Calculated properties

At the DD-r2SCANH with spin-orbit coupling level, wurtzite ZnO (P63mc) shows an excess of the least direct gap over the band gap by DD-r2SCANH of 0.00 eV. At the DD-r2SCANH with spin-orbit coupling level, CsTlTiO3 (Cmcm) shows an excess of the least direct gap over the band gap by DD-r2SCANH of 0.33 eV. At the DD-r2SCANH with spin-orbit coupling level, BaBOF3 (P21/c) shows an excess of the least direct gap over the band gap by DD-r2SCANH of 0.15 eV. According to DD-r2SCANH with spin-orbit coupling, Rb3CuC4 (I-4m2) has an excess of the least direct gap over the band gap by DD-r2SCANH of 0.26 eV. At the DD-r2SCANH level, grossular (Ca3Al2Si3O12) shows an excess of the least direct gap over the band gap by DD-r2SCANH of 0.00 eV. According to DD-r2SCANH with spin-orbit coupling, Li6SrON2 (R3m) has an excess of the least direct gap over the band gap by DD-r2SCANH of 0.71 eV. At the DD-r2SCANH level, Na2MgC4 (P42/nnm) shows an excess of the least direct gap over the band gap by DD-r2SCANH of 0.06 eV. At the DD-r2SCANH with spin-orbit coupling level, Ba3GaS4Cl (Pnma) shows an excess of the least direct gap over the band gap by DD-r2SCANH of 0.00 eV.